Simulation summary

- 4H-SiC, Mg_Si-B_C complex, on the quasi-cubic site of C and the quasi-cubic site of Si, net spin 1 μB at charge +2 and 2 μB at charge +1: HSE06 (remark: it has rearranged away from the named sites; one charge is never the lowest (negative U); the same atoms are lower as another defect) (2+/1+) level relative to the valence band maximum 1.52 eV, (2+/1+) level's depth below the conduction band minimum 1.62 eV
- aqueous conversion of [Ta(C6H5O)(OH)5]⁻ (octahedral, singlet, ligand bound by 1 phenolic O) to [TaO(C6H5O)(OH)3]⁻ (square pyramidal, singlet, ligand bound by 1 phenolic O), balanced by liquid water; ligand, in any protonation state: phenolate: LC-ωPBE-D3(BJ)/SMD//B3LYP-D4 with no outer waters (remark: not checked against measurements) ΔG° at 25 °C 2.2 kJ mol⁻¹
- (111) face of silicon in which each topmost atom carries one CH3, N atom (in N2O; bonded to N and O) of reacted N2O (turned into CH3N2O (with CH3 from the slab, on Si)), adsorbate coverage of 0.87 per nm²: r²SCAN ΔSCF on r²SCAN+rVV10 geometries (remark: not checked against measurements; other products may be lower; less sure, as electrons probably drifted into a level that the hole pulls down) core-level N 1s binding-energy shift (relative to N bonded to N and O in gaseous N2O) -7.90 eV, final-state (screening) part of the N 1s shift (relative to N bonded to N and O in gaseous N2O) -4.53 eV
- O interstitial near the o-Hf0.5Zr0.5O2(100)/a-SiO2 interface, 5.6 Å into the orthorhombic Hf0.5Zr0.5O2 from interface 2, bonded to 2 Hf + 1 O at charge 0, bonded to 2 Hf + 1 Zr at charge -2: HSE06 (remark: one site in one model) M_tot (spin) for charge state 0 0.00 μ_B, nearest-neighbor distance of the O atom, to O, charge state 0 1.420 angstrom, intrinsic atomic orbital (IAO) partial charge of O in charge state 0 -0.39 e
- RhSi (Pnma, orthorhombic), Mo solute, chemical potentials bounded by the elemental phases or spontaneous vacancy formation, competing compounds not considered: optB86b-vdW on r²SCAN geometries (remark: not checked against measurements) Q_int (equilibrium, Rh-rich, from the most stable site) 3.07 eV, Q_int (equilibrium, Si-rich, from the most stable site) 4.63 eV
- hexagonal BN, V_N center, spin-polarized, total moment 0 μB at charge state +1 and 1 μB at charge state 0: HSE06 (1+/0) level relative to the valence band maximum 3.36 eV, (1+/0) level's depth below the conduction band minimum 2.19 eV
- amorphous In-Ga oxide (In:Ga = 2:1), Ga atom (neighbours O at 1.83, 1.86, 2.08 and 2.11 Å; H at 1.54 Å; nearest metal In at 3.20 Å; 1.54 Å from the defect) at an O vacancy holding two H (charge 0; as two H on metals; the missing O was bonded to 1 In and 2 Ga; nearest metals Ga at 1.9 Å, Ga at 2.0 Å, In at 2.5 Å, In at 3.1 Å and In at 3.3 Å): r²SCAN ΔSCF (remark: not checked against measurements; a learned potential made the glass) ΔEB(Ga 2p) with respect to the pristine-film Ga average -0.36 eV
- bare cubic TaN(100), distorted, Cl atom (bonded to Mo, and to Ta of the surface; Cl-Mo 2.42 Å, Cl-surface Ta 2.40 Å) of intact adsorbed MoOCl4, coverage 0.65 per nm²: PBEsol ΔSCF on r²SCAN+rVV10 geometries (remark: its lab check passed, but had no case like this; the thin slab distorts; the surface is metastable, as it has a lower form; partly dissociated, with a bond stretched by over 18%; the slab is probably too thin, so it may be 0.4 eV off; at best metastable, as a reacted form is lower) Cl 2p3/2 core-level binding energy relative to EF (calibrated against one experimental peak) 199.38 eV